Simulation summary

compound  symmetry  theory  result
SnIn3Sc12  #123  r2SCAN  electrons per atom (filled shells, Sn 5s) 1.4; band centre from the Fermi level (filled shells, Sn 5s) -7.94 eV; electrons per atom (filled shells, Sn 5p) 3.5; band centre from the Fermi level (filled shells, Sn 5p) -2.64 eV
La3PtGe  Pnma  r2SCAN  states at Fermi level with spin-orbit coupling 0.84 per eV per atom